Computed values

[HLE16] Au₄Br₃ISe₄ in P1 (remark: doubtful): one-third of the trace of the high-frequency dielectric tensor = 8.792, static refractive index n(0) averaged over directions = 2.965
[r2SCAN] GeO₄Sr₂ in I4/mmm: one-third of the trace of the high-frequency dielectric tensor = 3.743, static refractive index n(0) averaged over directions = 1.935, extraordinary minus ordinary refractive index = -0.005
[PBEsol] CsLi₂P in Pmmn (remark: doubtful): one-third of the trace of the high-frequency dielectric tensor = 6.186, average lattice thermal conductivity at 300 K = 1.959 W/(m·K), isotropic average of the lattice thermal conductivity tensor at 300 K in the absence of isotopic disorder = 1.987 W/(m·K), static refractive index n(0) averaged over directions = 2.487
[r²SCAN+D3(BJ)-ATM] NaO₂PPtS₂ in Ima2: one-third of the trace of the high-frequency dielectric tensor = 3.542, static refractive index n(0) averaged over directions = 1.882
[PBEsol] Au₂BeBrI₃ in Cm (remark: doubtful): one-third of the trace of the high-frequency dielectric tensor = 6.114, static refractive index n(0) averaged over directions = 2.473
[PBEsol] BeHgS₄Zn₂ in R3m, +1.5% uniaxial strain along [1-100], other dimensions held (remark: doubtful): one-third of the trace of the high-frequency dielectric tensor = 6.816, static refractive index n(0) averaged over directions = 2.611
[N12] Cl₆GeK₂ in I4/m, +1.5% shear strain between [100] and [001]: one-third of the trace of the high-frequency dielectric tensor = 2.845, static refractive index n(0) averaged over directions = 1.687
[HLE16] CaCl₂Hg in R3̄m, +2.25% shear strain between [0001] and [11-20]: one-third of the trace of the high-frequency dielectric tensor = 2.589, static refractive index n(0) averaged over directions = 1.609
[r2SCAN] BGa₃P₄ in R3m, +2% uniaxial strain along [0001] (remark: doubtful): one-third of the trace of the high-frequency dielectric tensor = 9.657, static refractive index n(0) averaged over directions = 3.108
[PBEsol] KNaTe in P6̄2m (remark: doubtful): one-third of the trace of the high-frequency dielectric tensor = 4.821, static refractive index n(0) averaged over directions = 2.196
[r2SCAN] Br₄HfI₂Rb₂ in C2/m: one-third of the trace of the high-frequency dielectric tensor = 3.310, static refractive index n(0) averaged over directions = 1.819
[r2SCAN] SrCaSF2 in P4/mmm, 2 + 2 superlattice: one-third of the trace of the high-frequency dielectric tensor = 3.516, static refractive index n(0) averaged over directions = 1.875, extraordinary minus ordinary refractive index = -0.136
[r²SCAN+D4] AlBaInTe₄ in P4/nbm: one-third of the trace of the high-frequency dielectric tensor = 6.760, static refractive index n(0) averaged over directions = 2.600
[PBEsol] LiNbO3-type O₃SnZn, +4.5% uniaxial strain along [1-100] (remark: doubtful): one-third of the trace of the high-frequency dielectric tensor = 5.116, static refractive index n(0) averaged over directions = 2.262
[PBEsol] Be₂P₄SiSn in I4̄, +3% biaxial strain in the (001) plane, other dimensions held (remark: doubtful): one-third of the trace of the high-frequency dielectric tensor = 10.66, static refractive index n(0) averaged over directions = 3.265
[PBEsol] Cu₂PbSe₂SiTe₂ in C2 (remark: doubtful): one-third of the trace of the high-frequency dielectric tensor = 16.03, static refractive index n(0) averaged over directions = 4.003
[r²SCAN+D3(BJ)] Cd₂CsNa₂O₄Rb in Cm: one-third of the trace of the high-frequency dielectric tensor = 3.639, static refractive index n(0) averaged over directions = 1.908
[PBEsol] BaBiHgNa in F4̄3m (remark: doubtful): one-third of the trace of the high-frequency dielectric tensor = 25.46, static refractive index n(0) averaged over directions = 5.046
[HLE16] beta-Al₂O₅Ti: one-third of the trace of the high-frequency dielectric tensor = 3.930, static refractive index n(0) averaged over directions = 1.982; vs experimental value: refractive index = 1.98 (orthorhombic, at 589 nm, least principal value)
[r²SCAN+D3(BJ)-ATM] BeTe₂Zn in Pmn2₁, +2.4% uniaxial strain along [001], other dimensions held: one-third of the trace of the high-frequency dielectric tensor = 7.359, static refractive index n(0) averaged over directions = 2.713
[AM05+U] wurtzite ZnTe in P63mc, +2.4% biaxial strain in the (10-10) plane (remark: doubtful): one-third of the trace of the high-frequency dielectric tensor = 8.365, static refractive index n(0) averaged over directions = 2.892; vs experimental value: unstrained ZnTe (F-43m): electronic permittivity = 7.3 (optical dielectric constant); unstrained ZnTe (cubic, point group -43m, F-43m): refractive index = 3.06 (single crystal, at 589 nm)
[r²SCAN+D3(BJ)] monoclinic O₄WZn: one-third of the trace of the high-frequency dielectric tensor = 4.896, static refractive index n(0) averaged over directions = 2.213; vs experimental value: refractive index = 2.2
[HLE16] BeHg₃S₄ in I4̄2m: one-third of the trace of the high-frequency dielectric tensor = 6.258, static refractive index n(0) averaged over directions = 2.502
[PBEsol] AlCuInLiTe₄ in I4̄, +1% uniaxial strain along [110] (remark: doubtful): one-third of the trace of the high-frequency dielectric tensor = 9.127, static refractive index n(0) averaged over directions = 3.021